{"compound": "PtSrZn", "space_group": "Ima2", "method": "DFT-PBE", "DOS within ~0.2 eV of EF [states/eV per atom]": 0.430}
{"compound": "SeSn", "system": "nanosheet, isotropic in-plane strain of +1.5%", "method": "HSE06@PBE", "computed Eg^dir [eV]": 1.288}